First-principles data

crystal & symmetry & case & functional & remark & result \\
\hline
Si2N2O & Cmc21 & Ge on Si's site, in its lowest form at each charge & HSE06 & not checked against measurements & lowest principal value of the elastic dipole (positive if it expands the crystal) (charge 0) 3.0 eV; middle principal value of the elastic dipole (positive if it expands the crystal) (charge 0) 4.2 eV; highest principal value of the elastic dipole (positive if it expands the crystal) (charge 0) 4.6 eV \\
hexagonal GeO2 & - & germanium monovacancy (V(Ge)), in its lowest form at each charge & DD-r2SCAN & depends on the cell's size; not checked against measurements & lowest principal value of the elastic dipole (positive if it expands the crystal) (charge 0) -22.0 eV; middle principal value of the elastic dipole (positive if it expands the crystal) (charge 0) 3.2 eV; highest principal value of the elastic dipole (positive if it expands the crystal) (charge 0) 7.3 eV \\
α-GaN & - & gallium monovacancy paired with a nitrogen monovacancy (V(Ga)–V(N)), in its lowest form at each charge & DD-r2SCAN & not checked against measurements & lowest principal value of the elastic dipole (positive if it expands the crystal) (charge -1, Fermi level at the valence band top) -6.6 eV; middle principal value of the elastic dipole (positive if it expands the crystal) (charge -1, Fermi level at the valence band top) -2.4 eV; highest principal value of the elastic dipole (positive if it expands the crystal) (charge -1, Fermi level at the valence band top) 1.4 eV \\
tetragonal rutile SnO2 & - & aluminum-on-tin substitution (Al(Sn)), in its lowest form at each charge & DD-r2SCAN & not checked against measurements & lowest principal value of the elastic dipole (positive if it expands the crystal) (charge -1, Fermi level at the valence band top) -14.4 eV; middle principal value of the elastic dipole (positive if it expands the crystal) (charge -1, Fermi level at the valence band top) -10.0 eV; highest principal value of the elastic dipole (positive if it expands the crystal) (charge -1, Fermi level at the valence band top) -8.2 eV \\
BN & F-43m & fluorine interstitial (F(i)), in the lowest form on its migration path & HSE06 & depends on the cell's size; not checked against measurements & lowest principal value of the elastic dipole (positive if it expands the crystal) (charge +1, Fermi level at the valence band top) 9.5 eV; middle principal value of the elastic dipole (positive if it expands the crystal) (charge +1, Fermi level at the valence band top) 12.2 eV; highest principal value of the elastic dipole (positive if it expands the crystal) (charge +1, Fermi level at the valence band top) 56.0 eV \\
m-ZrO2 & - & carbon-on-oxygen substitution paired with a fluorine-on-oxygen substitution (C(O)–F(O)), in its lowest form at each charge & HSE06 & not checked against measurements & lowest principal value of the elastic dipole (positive if it expands the crystal) (charge -1, Fermi level at the valence band top) 4.8 eV; middle principal value of the elastic dipole (positive if it expands the crystal) (charge -1, Fermi level at the valence band top) 6.0 eV; highest principal value of the elastic dipole (positive if it expands the crystal) (charge -1, Fermi level at the valence band top) 12.5 eV \\
diamond cubic Si & Fd-3m & substitutional carbon paired with the hydrogen interstitial (C(Si)–H(i)), in its lowest form at each charge & HSE06 & - & lowest principal value of the elastic dipole (positive if it expands the crystal) (charge -1, Fermi level at the valence band top) -14.3 eV; middle principal value of the elastic dipole (positive if it expands the crystal) (charge -1, Fermi level at the valence band top) -14.3 eV; highest principal value of the elastic dipole (positive if it expands the crystal) (charge -1, Fermi level at the valence band top) 6.4 eV \\
4H-SiC & P63mc & As on Si's site next to B on Si's site, in its lowest form at each charge & r2SCAN & not checked against measurements & lowest principal value of the elastic dipole (positive if it expands the crystal) (charge 0) -6.5 eV; middle principal value of the elastic dipole (positive if it expands the crystal) (charge 0) -6.4 eV; highest principal value of the elastic dipole (positive if it expands the crystal) (charge 0) -5.8 eV \\
wurtzite AlN & P63mc & carbon-on-nitrogen substitution (C(N)), in its lowest form at each charge & r2SCAN & not checked against measurements & lowest principal value of the elastic dipole (positive if it expands the crystal) (charge +1, Fermi level at the valence band top) 0.8 eV; middle principal value of the elastic dipole (positive if it expands the crystal) (charge +1, Fermi level at the valence band top) 7.2 eV; highest principal value of the elastic dipole (positive if it expands the crystal) (charge +1, Fermi level at the valence band top) 9.4 eV \\
zincite (ZnO) & - & zinc monovacancy paired with the hydrogen interstitial (V(Zn)–H(i)), in its lowest form at each charge & DD-r2SCAN & not checked against measurements & lowest principal value of the elastic dipole (positive if it expands the crystal) (charge -1, Fermi level at the valence band top) -1.8 eV; middle principal value of the elastic dipole (positive if it expands the crystal) (charge -1, Fermi level at the valence band top) -0.7 eV; highest principal value of the elastic dipole (positive if it expands the crystal) (charge -1, Fermi level at the valence band top) -0.1 eV \\
anatase TiO2 & I41/amd & Cr on Ti's site, in its lowest form at each charge & HSE06 & the supercell may bias an open shell's anisotropy; not checked against measurements & lowest principal value of the elastic dipole (positive if it expands the crystal) (charge 0) -4.9 eV; middle principal value of the elastic dipole (positive if it expands the crystal) (charge 0) -3.1 eV; highest principal value of the elastic dipole (positive if it expands the crystal) (charge 0) 0.9 eV \\
HfSiO4 & I41/amd & lanthanum-on-hafnium substitution (La(Hf)), in its lowest form at each charge & DD-r2SCAN & not checked against measurements & lowest principal value of the elastic dipole (positive if it expands the crystal) (charge -1, Fermi level at the valence band top) 27.8 eV; middle principal value of the elastic dipole (positive if it expands the crystal) (charge -1, Fermi level at the valence band top) 27.8 eV; highest principal value of the elastic dipole (positive if it expands the crystal) (charge -1, Fermi level at the valence band top) 28.5 eV \\